Calculated properties

## amorphous Al2O3 on amorphous InGaZn4O7, O atom (bonded to 1 H at 0.99 Å, 1 Zn at 1.97 Å and 1 In at 2.16 Å; bonded to the added H; 6.3 Å into the amorphous InGaZn4O7 from the interface) at N on O's site with added H (charge +3; spin moment 1 μB; 5.8 Å into the amorphous InGaZn4O7 from the interface) in a stack
PBEsol ΔSCF on HSE06 geometries results
remark: atoms' shifts narrowly missed their lab check; one small model of the interface; includes a wider rearrangement of the stack; atoms move off their sites
initial-state term of the O 1s XPS chemical shift, measured from the mean peak position within the amorphous InGaZn4O7 layer of the model without the defect: 0.89 eV
core-hole screening part of the oxygen 1s XPS peak shift from the mean position inside the defect-free amorphous InGaZn4O7 layer: 0.68 eV

## amorphous ZrO2 on amorphous SiO2, O atom (bonded to 3 Zr at 1.96 to 2.18 Å; 3.3 Å from the defect's centre; 1.5 Å into the amorphous ZrO2 from the interface) at an O vacancy (charge +1; spin moment 1 μB; 2.8 Å into the amorphous ZrO2 from the interface) in a stack
PBEsol ΔSCF on HSE06 geometries results
remark: atoms' shifts narrowly missed their lab check; one small model of the interface; includes a wider rearrangement of the stack; atoms move off their sites
initial-state term of the O 1s XPS chemical shift, measured from the mean peak position within the amorphous ZrO2 layer of the model without the defect: 0.07 eV
core-hole screening part of the oxygen 1s XPS peak shift from the mean position inside the defect-free amorphous ZrO2 layer: 0.12 eV

## bare Ta(110), O atom (in C5MoO5; bonded to C; one of 2 alike) of the adsorbed product of the step Mo(CO)6 → Mo(CO)5* + CO*, coverage 0.81 per nm²
r2SCAN ΔSCF on r2SCAN+rVV10 geometries results
remark: not checked against measurements; the product may have lower forms
initial-state part of the O 1s shift (relative to O bonded to C in gaseous hexacarbonylmolybdenum, after adding the adsorbate-free surface's work function): -0.35 eV

## pristine bixbyite-type Y2O3(111), O atom (in C5HF6O2; bonded to C, and to Y of the surface) of reacted hexafluoroacetylacetone (enol) (split into C5HF6O2 (on Y) and H (on O)), adsorbate coverage of 0.52 per nm²
r2SCAN ΔSCF on r2SCAN+rVV10 geometries results
remark: not checked against measurements; other products may be lower
initial-state part of the O 1s shift (relative to O bonded to C in gaseous Hhfac): -0.10 eV

## SiO2/4H-SiC(1-100) stack, O atom (bonded to 1 C at 1.45 Å and 1 Si at 1.64 Å with an angle of 124°; 3.1 Å from the defect's centre; 1.1 Å into the amorphous SiO2 from the interface) at interstitial H (charge 0; spin moment 1 μB; 0.1 Å into the 4H-SiC from the interface) in a stack
PBEsol ΔSCF on HSE06 geometries results
remark: atoms' shifts narrowly missed their lab check; one small model of the interface
initial-state term of the O 1s XPS chemical shift, measured from the mean peak position within the amorphous SiO2 layer of the model without the defect: 0.47 eV
core-hole screening part of the oxygen 1s XPS peak shift from the mean position inside the defect-free amorphous SiO2 layer: -0.93 eV

## hydroxylated monoclinic HfO2(001), with 7.6 bridging OH per nm², surface O atom (bonded to O and 3 Hf; 3.4 Å below the adsorbate-free surface's top heavy atom) beside reacted F2 (split into 2 × F (on Hf)), coverage 0.95 per nm²
r2SCAN ΔSCF on r2SCAN+rVV10 geometries results
remark: its lab check passed, but had no case like this; other products may be lower
initial-state O 1s chemical shift referenced to the substrate signal: 2.51 eV

## hexagonal La2O3(0001) hydroxylated to 10.0 OH groups/nm², surface O atom (bonded to 4 La; 3.1 Å below the adsorbate-free surface's top heavy atom) beside intact adsorbed HCOOH, adsorbate coverage of 0.83 per nm²
r2SCAN ΔSCF on r2SCAN+rVV10 geometries results
remark: its lab check passed, but had no case like this; one of several forms of this termination; the surface is metastable, as it has a lower form; the substrate's O line converged slowly; at best metastable, as a reacted form is lower; a bond of the surface opens
initial-state O 1s chemical shift referenced to the substrate signal: -0.14 eV

## SiO2-on-GaN heterostructure with (1-100) substrate orientation, O atom (bonded to 1 Si at 1.60 Å and 1 Ga at 1.84 Å with an angle of 124°; 3.5 Å from the defect's centre; 0.7 Å into the amorphous SiO2 from the interface) at an N vacancy with added 2 H (charge 0; spin moment 1 μB; 0.3 Å into the amorphous SiO2 from the interface) in a stack
PBEsol ΔSCF on HSE06 geometries results
remark: atoms' shifts narrowly missed their lab check; one small model of the interface; atoms move off their sites; a lower structure may be missing
initial-state term of the O 1s XPS chemical shift, measured from the mean peak position within the amorphous SiO2 layer of the model without the defect: -0.17 eV
core-hole screening part of the oxygen 1s XPS peak shift from the mean position inside the defect-free amorphous SiO2 layer: -1.13 eV